CoAg2Al2 (R3m) | hybrid DFT (HSE06) | net spin moment 0.38 μB per atom
FePt2Ni2(11-20) slab (R3m), 6.6 Å thick layer | DFT-PBEsol | net spin moment 1.02 μB per atom